Computed values

Crystal  Case  Functional  Remark  Vertical charge transition level above the VBM of amorphous InGa3Zn2O8 (charge +5 → +4) [eV]  Lattice relaxation energy following the vertical +5 → +4 transition [eV]  ΔQ = (Σ mi ΔR_i²)^½ between charge states +5 and +4 [amu^½ Å]
N_O near the a-HfO2/a-InGa3Zn2O8 interface  site with 1 Ga, 1 Hf and 1 Zn neighbors in amorphous InGa3Zn2O8, 0.6 Å away from interface 1  HSE06  one site in one model; a metastable level; the glass itself may hold the carrier; includes a wider rearrangement of the stack; not converged with the cell's size; an unsure charge correction; this method missed its lab check; includes rebonding  3.73  1.06  24.0